{"compound": "PbCd2ZnSe4", "space_group": "No. 8", "system": "(010)-oriented surface, 6.4-Å-thick slab", "method": "DFT-LDA", "CBM depth below vacuum [eV]": 3.9}
{"compound": "CsCl-type NpTe", "method": "PBEsol+SOC", "DOS near E_F (about ±0.4 eV) [states/eV per atom]": 2.510, "max. atomic spin moment m_s [Bohr magnetons]": 3.907, "maximum magnitude of the site-projected orbital moment [Bohr magnetons]": 3.329}
{"compound": "Ca2GeP2", "space_group": "No. 36", "system": "Ca_Ge^0 center, 30-atom host supercell, chemical potentials taken from the elemental phases", "method": "HSE", "remark": "doubtful: it includes the strain energy of another functional's geometry", "formation enthalpy [eV]": -0.7}
{"compound": "Na2Cu2ZrS4", "space_group": "C2/m", "system": "(010) surface, 5.5 Å film", "method": "r²SCAN", "CBM depth below vacuum [eV]": 3.2}
{"compound": "TiTaCN", "space_group": "No. 160", "system": "B_C center, 1-in-7 replacement", "method": "r2SCAN-L", "DOS near E_F (about ±0.4 eV) [states/eV per atom]": 0.335}
{"compound": "Sr2HfPbO6", "space_group": "No. 14", "system": "N_O center (site 2 of 3), 1-in-24 replacement", "method": "AM05", "total spin moment per cell [Bohr magnetons]": 1, "max. atomic spin moment m_s [Bohr magnetons]": 0.799}
{"compound": "B20 PdAl", "system": "Nb_Al center, 1-in-16 replacement", "method": "optB88-vdW", "remark": "doubtful: it includes the strain energy of another functional's geometry", "substitution energy [eV]": 1.6}
{"compound": "Sr2PdCu3Sn4", "space_group": "P-4m2", "method": "r2SCAN+D3(BJ)-ATM", "DOS near E_F (about ±0.4 eV) [states/eV per atom]": 0.410}